Q: What does MS0 give for In2C3P6 (space group Cmmm)?
A: The formation energy per atom is 0.75 eV per atom.

Task: estimate the optB86b-vdW result for Mn2CuC (space group R-3m) (remark: doubtful: it includes the strain energy of another functional's geometry).
Answer: formation energy per atom 0.08 eV per atom

Q: What does mBEEF give for monoclinic HfZrTiS6 (space group Cm, #8) (remark: doubtful: it includes the strain energy of another functional's geometry)?
A: The formation energy per atom is -1.60 eV per atom.

Q: What does r²SCAN+D4 give for monoclinic MgHg2S3 (space group Cm, #8) (Cm ordered phase)?
A: The formation energy per atom is -0.72 eV per atom.

Q: What does SevenNet-0 (machine-learned potential) give for rhombohedral YSc7N8 (space group R-3m, #166)?
A: The formation energy per atom is -1.91 eV per atom.

Q: What does BEEF-vdW give for trigonal Zn3HfRh8 (space group P3m1, #156)?
A: The formation energy per atom is -0.17 eV per atom.

Task: estimate the optB88-vdW result for monoclinic ordered La4SbTe2Se0.5S0.5 (space group C2/m, #12) (remark: doubtful: it includes the strain energy of another functional's geometry).
Answer: formation energy per atom -1.68 eV per atom

Task: estimate the HSE06 result for tetragonal Ba2Au4Zn3Ga (space group P-4m2, #115) (remark: doubtful: it includes the strain energy of another functional's geometry).
Answer: formation energy per atom -0.51 eV per atom

Task: estimate the LDA result for Rb2GeBr4 (space group I4/mmm) (remark: doubtful: it includes the strain energy of another functional's geometry).
Answer: formation energy per atom -1.50 eV per atom

Q: What does HSE06 give for tetragonal ordered SrPd2As1.5Sb0.5 (space group P-4m2, #115) (remark: doubtful: it includes the strain energy of another functional's geometry)?
A: The formation energy per atom is -0.88 eV per atom.

Q: What does PBEsol give for tetragonal Y2CoNi4Si3 (space group P-4m2, #115)?
A: The formation energy per atom is -0.74 eV per atom.

Task: estimate the r2SCAN result for tetragonal Ti2AuAl (space group I4/mmm, #139).
Answer: formation energy per atom -0.48 eV per atom

Q: What does r2SCAN give for HfAl12 (space group Fm-3m)?
A: The formation energy per atom is 0.66 eV per atom.

Task: estimate the HSE06 result for monoclinic La6BiSbO6 (space group Cm, #8).
Answer: formation energy per atom -2.99 eV per atom

Q: What does MACE-MPA-0 (machine-learned potential) give for trigonal In4NP2Sb (space group P3m1, #156) (P3m1 atomic arrangement with 10% mixed pairs)?
A: The formation energy per atom is 0.02 eV per atom.

Q: What does r2SCAN give for tetragonal Hf3Cr2C2N3 (space group I4mm, #107)?
A: The formation energy per atom is -1.18 eV per atom.

Task: estimate the r2SCAN result for tetragonal VFe5Al4 (space group P4/mmm, #123).
Answer: formation energy per atom -0.16 eV per atom

Task: estimate the r2SCAN result for Na2HgSnSe4 (space group I-42m).
Answer: formation energy per atom -0.74 eV per atom

Q: What does PBEsol give for In4B2P5As (space group P3m1)?
A: The formation energy per atom is 0.15 eV per atom.

Task: estimate the PET-MAD-S 1.6 (machine-learned potential) result for monoclinic Ba2N6BrF (space group Pm, #6).
Answer: formation energy per atom -1.22 eV per atom

Q: What does PET-OMat-S (machine-learned potential) give for C2Si5 (space group R3m) (remark: doubtful: it relaxed to a cell whose proportions differ from the given one's by over 8%)?
A: The formation energy per atom is 0.26 eV per atom.

Q: What does PBEsol give for trigonal NaLi2AcBi2 (space group P-3m1, #164)?
A: The formation energy per atom is -0.72 eV per atom.

Q: What does PBEsol give for monoclinic MnPt10 (space group C2/m, #12)?
A: The formation energy per atom is -0.12 eV per atom.

Q: What does HSE06 give for rhombohedral RbMoBr6 (space group R-3m, #166)?
A: The formation energy per atom is -0.94 eV per atom.